DFT results

* RbCsMgBrCl3 (I4mm): LDA (VWN) (remark: doubtful: it includes the strain energy of another functional's geometry) energy of mixing from RbCsMgCl4 and RbCsMgBr4 in the I4mm structure -10.54 meV/atom